First-principles data

CH on Mo(110) with 6.2 preadsorbed O atoms per nm², 1.12 nm² cell / rev-vdW-DF2 / minimum adsorbate–surface C–Mo distance 2.07 Å / carbon–hydrogen bond length in the adsorbate 1.10 Å